Calculated properties

According to r²SCAN+rVV10, a SrRuO₃/t-BaTiO₃ (P4mm)/SrRuO₃ (001) junction with SrO-terminated electrodes at zero bias (short circuit) (17 cation planes with TiO₂ outermost, ε_biaxial = -2%, SrRuO₃ (Pm-3m perovskite) strained to the film's in-plane cell, sharp-interface monodomain model, planes indexed across the film from the tail to the head of P) (remark: not checked against measurements) has an out-of-plane polar off-centering of cations relative to anions in cation plane 7 of 0.15 Å, an out-of-plane polar off-centering of cations relative to anions in cation plane 8 of 0.13 Å, an out-of-plane polar off-centering of cations relative to anions in cation plane 9 of 0.15 Å, an out-of-plane polar off-centering of cations relative to anions in cation plane 10 of 0.13 Å, an out-of-plane polar off-centering of cations relative to anions in cation plane 11 of 0.15 Å and an out-of-plane polar off-centering of cations relative to anions in cation plane 12 of 0.13 Å.
According to LAK on r²SCAN geometries, an O atom (bonded to 1 In, 1 Ga and 1 Zn; 2.55 Å from the defect) at an O vacancy (charge +2; the missing O was bonded to 2 Ga and 1 Zn; nearest metals Ga at 1.8 Å, Zn at 2.0 Å, Ga at 2.1 Å, Ga at 3.3 Å and Ga at 3.7 Å) in amorphous InGaZnO4 of low density (5.53 g/cm³) (remark: such values missed their lab check; a learned potential made the glass) has a ¹⁷O quadrupolar coupling constant C_Q of 4.34 MHz.
According to r²SCAN+rVV10, polar orthorhombic (Pca21) ZrO2 with Tm on 12.5% of the cation sites and compensating vacancies on 3.12% of the O sites (stress-free, one quasi-random Zr28Tm4O62 cell) has an average Born effective charge of Tm of 3.91 e, an average Born effective charge of Zr of 5.33 e and an average Born effective charge of O of -2.66 e.
According to LAK + Landauer transport, the fcc Cu(111) / L12 Al3Lu(111) junction (bottom layer named first, 16:3 surface-cell coincidence, residual strain ≤ 0.4%, close-packed rows at 30° to those of the preceding crystal) (remark: the same calculation in r2SCAN missed its lab check on sharp joins of pure metals; an idealized interface) has a resistance–area product (RA) of 1.44 fΩ m², a mean probability of electron backscattering into the lower Cu for incidence from that side of 68.3 %, an average reflection probability of electrons arriving from the overlying Al₃Lu of 33.9 % and an area-normalized Landauer conductance of 0.3539 ×10¹⁵ S/m².